r2SCAN+rVV10 predicts that Ruddlesden-Popper-type Sr4Ti3O10 with 1 La and 1 Al substituting for Sr and Ti, respectively, per 2 formula units (lowest-energy configuration found, zero stress, space group C2) (remark: not checked against measurements) has a mean bond length of Sr of 2.683 Å, a shortest bond of Sr of 2.437 Å, an effective coordination number of Sr of 9.8, a largest displacement of Sr from its ideal site of 0.09 Å, a mean bond length of La of 2.673 Å and a shortest bond of La of 2.569 Å.